DFT results

## ZnBeO₂ (I4̄2d, tetragonal), biaxial ε∥ = +1%, (100) plane
PET-OMAD-S+D3(BJ) (machine-learned potential) results
atomic volume: 8.9 Å³ per atom